Formula & Symmetry & Case & Functional & Remark & Result \\
\hline
interstitial H near the interface of amorphous Al2O3 on SnO(001) & - & 0.0 Å into the SnO from interface 1, bonded to 1 O at charge +1, bonded to 1 Sn at charge -1 & HISS & one site in one model; one charge is only metastable; includes a wider rearrangement of the stack; the same calculation in HSE06 missed its lab check & Fermi level position above the SnO VBM where the stable charge state changes between +1 and -1 0.42 eV \\
HfZrO4 & Pc & La on Zr's site next to Si on Hf's site, polar orthorhombic phase, Hf and Zr in alternate (001) planes, charge 0, spin 1/2, about C1 symmetry, nucleus: Hf with 7 O at 2.09 to 2.32 Å, 3.44 Å from the atom with the most spin & HSE & a lower, rearranged state exists & local spin population from Voronoi analysis -0.003 electrons; N$_d$↑ − N$_d$↓ in the atom's PAW sphere -0.003 electrons \\
vacuum-separated ZrO$_2$ (111) slab containing 3 cation planes and constructed from the non-centrosymmetric orthorhombic structure (space group Pca2_1) & - & polar axis c, with 4 H2O taken up on each face and 1 × (H⁺ taken off on the positive face and H⁺ added on the negative face) per 46 Å² cell & r²SCAN on r²SCAN+rVV10 geometries & not checked against measurements; some molecules are loosely bound and turn easily; sensitive to the arrangement of H & vacuum level on the side the polarization points toward minus that on the opposite side 0.72 eV \\
the first intermediate in the aqueous cleavage of the Si-Si bond of SiH2(OH)-Si(SiH3)2GeH3 (a cluster model of SiGe) by HF2⁻ & - & 3 further explicit waters, etchant at 1 mol/L, associative path; at this point: adduct & B3LYP-D4/C-PCM & - & Si–F distance to the incoming group 1.857 Å; ∠(new ligand–central atom–leaving group) 89 ° \\
alpha-Al$_2$O$_3$ & R$\bar{3}$c, rhombohedral & Tc$_{\mathrm{Al}}$ defect, charge -1, spin 1/2, about C3 symmetry, nucleus: Al with 6 O at 1.84 to 2.02 Å, 2.76 Å from the atom with the most spin, mean of 3 alike & HSE & the isotropic part lacks core polarization & principal ²⁷Al hyperfine coupling of smallest magnitude 0.67 MHz; principal ²⁷Al hyperfine coupling of second-largest magnitude 0.77 MHz; largest-magnitude principal value of the ²⁷Al hyperfine tensor 2.77 MHz \\
Cl-terminated Si(100)-(2×1) (initially one Cl per dimer atom) with 0.8 Cl atoms per nm² replaced by F & - & recoil ejection of SiF from the surface, kick along the outward normal to the group SiF as a whole, which has 3 Si-Si bonds to the surface and whose Si lies 1.95 Å below the highest atom, 1.18 nm² cell at 0 K & r²SCAN+rVV10 on r²SCAN geometries & the same calculation in r2SCAN missed its lab check on differences between elements' cohesive energies & frozen-geometry removal energy E$_{rem}$ of neutral SiF 6.45 eV \\
the reaction SiH2Cl2* → SiH2Cl* + Cl* on Si-terminated tetragonal WSi2(112) precovered with 18.5 W per nm² & - & 1.24 nm² cell & rev-vdW-DF2 & this method missed its lab check on clean surfaces' barriers; the layer is metastable; only an estimate, as no saddle converged; further bonds break past the saddle & transition-state energy relative to the gas-phase reactant -3.80 eV \\
GaSb (F-43m) with Cd on 1.56% of the Ga sites (2.7×10²⁰ cm⁻³) & - & periodic array of neutral dopants, at the undoped r2SCAN+rVV10 lattice, no spin-orbit coupling & LAK on r²SCAN geometries & not checked against measurements & E$_V$ − E$_F$ (undoped host with the same number of holes in jellium) 0.164 eV \\
a-InGaZnO (In:Ga:Zn = 1:1:4) & - & Ga atom (neighbours O at 1.83, 1.85 and 1.87 Å; H at 1.61 Å; nearest metal Zn at 2.97 Å; 1.61 Å from the defect) at an O vacancy holding one H (charge -1; as H on metal; the missing O was bonded to 1 In, 1 Ga and 2 Zn; nearest metals Ga at 1.9 Å, Zn at 2.1 Å, In at 2.4 Å, Zn at 2.6 Å and In at 3.3 Å) & r²SCAN & such values missed their lab check; a learned potential made the glass; it may ionize in a larger cell; metals trap two of the electrons, and in HSE06 such forms are almost never as stable as charge +1; the sign means little, as η is near 1 & ⁷¹Ga quadrupole coupling constant (C_Q) -7.1 MHz; asymmetry η$_Q$ of the quadrupole coupling tensor 0.97 \\
the intermediate in the aqueous oxidation of the Si-Ge bond of Si(OH)-Ge at a corner of a ten-atom cage cut from silicon and capped with H, as on a (111) face, with Si elsewhere (a cluster model of SiGe) by HO2⁻ & - & 3 further explicit waters, etchant at 1 mol/L, multistep oxidation; at this point: adduct & ωB97M-V/SMD//B3LYP-D4 & - & Si(central)–Ge(leaving) Wiberg index 0.41; IAO-derived charge of the silicon center 0.92 e; IAO-derived partial atomic charge on the Ge being displaced -0.29 e \\
ZrB$_2$ & P6/mmm, hexagonal & F bound to the Zr vacancy, F next to 1 B & r²SCAN & - & q$_{Bader}$(F) -0.85 e; fluorine atomic volume V from Bader partitioning 9.3 Å³ \\
h-BN & P63/mmc & Be on B's site next to C on B's site, at the measured lattice, charge -1, Cs symmetry & r²SCAN & - & mean C–N distance (defect C to 2 N neighbours) 1.386 Å; net spin magnetic moment 1 μB \\